{"compound": "Bi3TiF13", "space_group": "P6_3/mcm, hexagonal", "method": "DFT (r2SCAN)", "formation energy from the elements [eV per atom]": -2.87}
{"compound": "YRhGeO5", "space_group": "Pbam, orthorhombic", "method": "DFT (r2SCAN)", "modulus of rigidity [GPa]": 81, "E-modulus [GPa]": 211}
{"compound": "C49-titanium disilicide", "system": "(130) face", "experimental value": "TiSi2 (Fddd): work function 3.95 eV", "method": "DFT-PBEsol", "vacuum work function [eV]": 4.30}
{"compound": "Ru3Ge", "space_group": "P4/mmm, tetragonal", "system": "(102) face", "method": "DFT (r2SCAN)", "vacuum work function [eV]": 5.00}
{"compound": "Sc6WN8", "space_group": "Fm-3m, cubic", "method": "DFT (r2SCAN)", "formation energy from the elements [eV per atom]": -1.80}
{"compound": "CeTh3O8", "space_group": "Pmmm, orthorhombic", "method": "DFT (r2SCAN)", "formation energy from the elements [eV per atom]": -4.07}
{"compound": "HfTaCuGe3Se", "space_group": "P4/nmm", "method": "DFT (r2SCAN)", "magnetization M [Bohr magnetons per atom]": 0.00}
{"compound": "LiMgScTeO6", "space_group": "R3, rhombohedral", "method": "DFT (r2SCAN)", "magnetization M [Bohr magnetons per atom]": 0.00}
{"compound": "rhombohedral neodymium aluminum oxide", "system": "element: O, temperature: 1200, vacancies: 2", "method": "PET-OMat corrected by r²SCAN+U, by classical dynamics", "remark": "from simulated cells that differ widely", "log10 of the O tracer diffusion coefficient (or its upper bound) at 1200 K with 2% O vacancies, from MD with a DFT-corrected potential [cm²/s]": -7.03, "log O-ion conductivity (or upper bound) at 1200 K with 2% O vacancies [log₁₀ of S/cm]": -1.60, "activation energy for O diffusion with 2% O vacancies from MD with a DFT-corrected potential [eV]": 0.61}
{"compound": "Cs2TiS3", "space_group": "Cmcm, orthorhombic", "method": "r²SCAN+rVV10", "modulus of rigidity [GPa]": 14, "E-modulus [GPa]": 36}
{"compound": "orthorhombic copper germanium selenide", "space_group": "Imm2, orthorhombic", "method": "DFT (r2SCAN)", "modulus of rigidity [GPa]": 29, "E-modulus [GPa]": 76}
{"compound": "Lu2VSi3", "space_group": "P6_3/mmc, hexagonal", "method": "DFT (r2SCAN)", "largest local moment [μB]": 1.55, "saturation magnetic polarisation J_s [T]": 0.22, "absolute spin polarisation at the Fermi level [%]": 1, "lowest energy among non-FM spin configurations, referenced to FM [meV per magnetic atom]": 72}